Computed values

* rhombohedral Ag5Co2Ru3 in #166: DFT (PBEsol) electronic DOS in a window of about ±0.2 eV centered on the Fermi energy 1.394 states/eV per atom, electron spin polarization in an energy window around E_F -6.75 %, maximum local spin moment 1.820 Bohr magnetons